Calculated properties

Within DLPNO-CCSD(T)/CBS//B3LYP-D4 plus ωB97M-V/SMD solvation, the aqueous reaction NH2OH + H14Si9 (SMILES [SiH2]1[SiH]2[SiH2][SiH]3[SiH2][SiH]1[SiH2][SiH]3[SiH2]2) → H15NOSi9 (SMILES NO[Si]12[SiH2][SiH]3[SiH2][SiH]([SiH2][SiH]1[SiH2]3)[SiH2]2) + H2 (undissociated molecules at 1 mol/L in pure water, no explicit solvent) (remark: checked against only a few measurements) is found to have a Gibbs free energy change for the reaction at 25 °C of -29.4 kJ/mol. Within r2SCAN-D4/SMD//B3LYP-D4, the aqueous reaction Br2 + Cd(OH)(SH)(H2O)2 → SHBr + CdBr(OH)(H2O)2 (undissociated molecules at 1 mol/L in pure water, no explicit solvent) (remark: checked against only a few measurements) is found to have a Gibbs free energy change for the reaction at 25 °C of -91.1 kJ/mol.